Calculated properties

[r²SCAN+rVV10] AlB2-type manganese diboride in #191: G = 169 GPa, E = 396 GPa
[r²SCAN] Ca1 O4 Re1 in #88: ΔHf = -2.4 eV per atom
[HSE06] Ag3 Bi1 Cl6 in #148: V/N = 27 Å³/atom
[r²SCAN] yavapaiite-type BaTi(PO₄)₂, Ag at an interstitial site (remark: may include the filling of a band): E_bind (single Ag interstitial) = -2.17 eV
[r²SCAN+U+rVV10] Al2 Cr1 Te4 in #164 (remark: the magnetic order is undecided): maximum atomic magnetic moment μ_max = 3.83 μ_B, saturation magnetic polarisation Js = 0.00 T, absolute value of the spin polarization at EF = 0.00 %
[DD-RSH-CAM with spin-orbit coupling] As2 Ba2 Cd1 in #62: calculated Eg^dir − Eg (DD-RSH-CAM) = 0.00 eV
[r²SCAN] TaCd6Al2 in I4/mmm: density = 8.50 g/cm³, energy relative to competing phases = 149 meV atom⁻¹, atomisation energy per atom = 2.36 eV per atom, DOS(EF) = 0.39 per eV per atom
[GGA-PBEsol] Dy2 Os2 Sn1 in #15: G = 43 GPa, E = 116 GPa
[r²SCAN+rVV10] B2 O11 Si4 in #1: bulk elastic modulus = 26 GPa
[r²SCAN+rVV10] Pt1 S4 Ti1 in #156: calculated electronic band gap = 0.4 eV
[r²SCAN] Li8 Mg1 Ni1 in #129, (110) facet: γ_surf = 0.6 J m⁻²
[r²SCAN] CsBa2Ta3O10 in P4/mmm: V/N = 16 Å³/atom